Calculated properties

Q: What does DFT-r2SCAN give for Au$_7$Rb$_3$ (space group Cmmm, no. 65) (r2SCAN structure, axes a < c < b)?
A: The G/A (ballistic) across (111) is 0.221 ×10¹⁵ S/m².

Task: estimate the r²SCAN+rVV10 result for wurtzite-type AlN (stress-free, single domain).
Answer: piezoelectric strain coefficient d$_{33}$ 5.1 pm/V, piezoelectric strain coefficient d$_{31}$ -2.1 pm/V, piezoelectric strain coefficient d$_{15}$ -2.6 pm/V and film piezoelectric modulus d33,f under substrate clamping, along c 3.92 pm/V

Q: What does ωB97M-V//r²SCAN+rVV10 give for SOCl$_2$ adsorbate on a hydroxylated monoclinic ZrO$_2$(-111) surface with a bridging OH coverage of 4.5 per nm² (coverage 0.75 per nm², reacted: split into SO (on O and Zr), HCl (with H from the surface, on Zr) and Cl (on Zr), 2 S-Cl bonds opened) (remark: not checked against measurements; other products may be lower)?
A: The reactive adsorption energy relative to the gas-phase molecule (negative = exothermic) is -3.28 eV.

Q: What does HSE06 on r²SCAN+rVV10 geometries give for Pca2_1 Hf$_{0.5}$Zr$_{0.5}$O$_2$:(Al,Ge) with 6.25% Al and 3.12% Ge on the cation sublattice and 1.56% charge-compensating V_O on the O sublattice (stress-free, one quasi-random Zr15Hf14Al2GeO63 cell, lowest unconstrained path found for polarization reversal in 32 formula units)?
A: The computed band gap (at the transition state) is 5.2 eV.

Q: What does r²SCAN+rVV10 give for Al-doped rutile TiO$_2$ with 2 Al replacing Ti and 1 O vacancy per 8 formula units (lowest arrangement found, (001) film clamped to the lattice of RuO2, space group Cm, the ideal rutile cell's axes a ≤ b) (remark: not checked against measurements)?
A: The lattice constant a is 4.467 Å, the unit cell parameter b is 4.467 Å, the lattice constant c is 2.985 Å, the V per formula unit is 29.76 Å³ and the maximum deviation of the cell angles from 90° is 1.7 °.

Q: What does r²SCAN-D4//ωB97X-D3(BJ) give for bond scission in a free B(NH$_2$)$_2$ molecule to form B(NH$_2$) and NH$_2$ (remark: not checked against measurements)?
A: The bond dissociation energy at 0 K is 4.16 eV.

Q: What does r²SCAN+rVV10 give for the etch step (*O)2SiF2 + SF4(g) → (*O)SiF3 + *OSF3 (SF4 breaking the Si-O back bond; once the site has reacted with 1 HF) on α-cristobalite SiO2(101) with 4.9 single silanols per nm² (1.63 nm² cell) (remark: not checked against measurements)?
A: The ΔE$_{ads}$ prior to reaction (< 0 when bound) is -0.54 eV, the ΔE$_{rxn}$ from isolated reactants to product is 0.31 eV and the energy of reaction from isolated reactants to product at the most favorable site sampled is -0.15 eV.

Q: What does RPBE//rev-vdW-DF2 give for H$_2$ on Rh(111) (remark: the same calculation in rev-vdW-DF2 missed its lab check on binding energies)?
A: The harmonic Gibbs free energy of adsorption at 10 Pa and 200 °C is 0.68 eV, the harmonic Gibbs free energy of adsorption at 10 Pa and 300 °C is 0.87 eV and the harmonic Gibbs free energy of adsorption at 10 Pa and 400 °C is 1.05 eV.

Task: estimate the transition-state theory on HSE06-D3(BJ)//r²SCAN+rVV10 result for the reaction AlMe3 → C3H8Al* + H* (by C-H scission; AlMe3 = trimethylaluminium) on Cu2O(100) with 5.6 bridging OH per nm² (a model of copper's native oxide) (1.43 nm² cell, gas at 10 Pa) (remark: r2SCAN+rVV10 missed its lab check on sticking probabilities; a lower path may exist; with estimated vibrations).
Answer: log k (base 10, k in s⁻¹) for the surface reaction from the adsorbed state at 250 °C -2.0

Task: estimate the r²SCAN+rVV10 result for the reaction HF(g) → F(surface) + 1/2 H2(g) on F/Mo(110) with 14.3 F atoms nm⁻² adsorbed on the originally clean surface (0.84 nm² cell) (remark: this method missed its lab check).
Answer: mean differential reaction energy over the range from zero to this coverage -1.46 eV

Task: estimate the rev-vdW-DF2 on r²SCAN+rVV10 geometries result for the reaction Nb-O + H2O → Nb-OH + H-O of one molecule with one Nb-O bond in amorphous Nb2O5 (at one 2.05 Å bond picked as typical, with the attacked Nb bonded to 7 O, and the leaving O to 2 Nb at an angle of 110° to the bond) (remark: barely checked against measurements; a learned potential made the glass; other bonds change too; probably about 0.2 eV too low, to judge by coupled cluster on molecules; the search is unsure in glasses with a metal; includes the molecule's move from another atom, where it may react more easily; the attacked bond doesn't fully break).
Answer: E$_{act}$ with respect to the molecule's most favorable state next to the bond 1.53 eV

Task: estimate the PBEsol ΔSCF on r²SCAN+rVV10 geometries result for a surface Al atom (bonded to 3 O, and to Cl of the adsorbate; 0.5 Å above the adsorbate-free surface's top heavy atom) beside reacted SiMeCl3 (split into CH3Cl2Si (on Al and O) and Cl (on Al)) on bare α-Al2O3(0001) (coverage 0.73 per nm²) (remark: its lab check passed, but had no case like this; other products may be lower).
Answer: Al 2p3/2 chemical shift referenced to the substrate's own Al 2p3/2 line -0.67 eV

Task: estimate the harmonic transition-state theory on RPBE//rev-vdW-DF2 result for the reaction AlH(CH3)* → AlH* + CH3* on Al/Rh-terminated RhAl(110) (remark: a bond is so stretched that an adsorbate may be little more than its pieces; the barrier may be far too high, as the path may not begin at the reactant's lowest pose).
Answer: log10 of the forward rate constant in s⁻¹ at 200 °C -4.1, log10 of the forward rate constant in s⁻¹ at 300 °C -1.3 and log10 of the forward rate constant in s⁻¹ at 400 °C 0.7

Task: estimate the DD-PBE0 on HSE06 geometries result for a vacancy of Zn in InGaZnO4 (space group P2/m) (Ga and Zn ordered in rows, charge +1, spin 1/2, about C1 symmetry, nucleus: O with 2 Ga at 1.82 to 1.99 Å and 1 Zn at 1.92 Å, 2.93 Å from the atom with the most spin) (remark: the state is in doubt).
Answer: isotropic hyperfine interaction with the oxygen-17 nucleus -2.96 MHz, ¹⁷O anisotropic hfi parameter (A∥ − a)/2 -2.31 MHz, ¹⁷O quadrupole coupling constant 3.80 MHz and spin density integrated over the atom's Voronoi cell 0.011 electrons

Task: estimate the PBE0-D3(BJ)/SMD//B3LYP-D4 result for the aqueous cleavage of the Si-N bond of Si(NHSiH3)3-NH2 (a cluster model of silicon nitride) by H2O2 (keeping its O-O bond) (3 further explicit waters, etchant at 1 mol/L, associative path) (remark: this method missed its lab check).
Answer: ΔG$_{RC}$ relative to isolated reactants (T = 25 °C) 14.8 kJ/mol, G(TS1) − G(separated reactants) for Si–O formation at 25 °C 54.1 kJ/mol, Gibbs energy of the addition intermediate at 25 °C measured from the isolated reactants 13.2 kJ/mol, ΔG$_{TS2}$ relative to the free reactants (Si-N breaking, T = 25 °C) 24.1 kJ/mol and Gibbs free energy change from the separated reactants to the product complex at 25 °C -22.9 kJ/mol

Q: What does DFT-r2SCAN give for an In atom (bonded to 6 O; to 5 O without the defect; 3.14 Å from the defect) at an O vacancy (charge +2; the missing O was bonded to 2 Ga and 1 Zn; nearest metals Zn at 2.6 Å, Ga at 3.0 Å, Zn at 3.1 Å, Ga at 3.1 Å and In at 3.1 Å) in amorphous In-Ga-Zn-O (In:Ga:Zn = 1:1:4) (remark: not checked against measurements; a learned potential made the glass; includes a lasting rearrangement of the glass; without the cell's charged background, about 0.2 eV higher per unit of positive charge; with the core hole its sign may differ)?
A: The In 1s XPS binding energy shift (initial-state approximation) referenced to the mean of all In sites in the defect-free film is -0.17 eV and the initial-state chemical shift of the In 1s XPS binding energy from the same atom's defect-free value is 0.12 eV.